DFT results

Cu2GeTe3 (P31m) by r2SCAN meta-GGA => electronic DOS in a window of about ±0.4 eV centered on the Fermi energy 0.454 states/eV per atom
Pb2Fe2OS2F2 (I4/mmm), at 4 GPa by MS0 => electronic DOS in a window of about ±0.2 eV centered on the Fermi energy 0.241 states/eV per atom, spin polarization near the Fermi level 48.12 %, maximum local spin moment 3.442 μB
YInCO (R-3m) by DFT-LDA => heat of formation -1.26 eV/atom
ZnBaS2O8 (R-3) by r2SCAN meta-GGA (remark: doubtful) => direction-averaged hole mass m_h (harmonic mean) 3.091 m0
CaGeN (P4/nmm) by MACE-MPA-0 (machine-learned potential) => V/N 16.0 Å³/atom
hexagonal SnNi3, (0001)-plane biaxial strain: +0.8% by HSE06 hybrid DFT (remark: without LO-TO splitting) => maximum zone-center phonon frequency (no LO-TO splitting) 264 cm⁻¹
niobium tantalum titanium silicide Nb4TaTi3Si4 (C2/m) by DFT (PBEsol) (remark: doubtful: the cell and its end members may not have kept one structure) => mixing energy relative to NbTiSi and NbTaSi in the I4/mmm structure -6.323 meV/atom
silver aluminum gallium oxide Ag3AlGa2O6 (C2/m), +2% uniaxial deformation along [001], cell otherwise fixed by DFT (PBEsol) (remark: without LO-TO splitting) => maximum zone-center phonon frequency (no LO-TO splitting) 634 cm⁻¹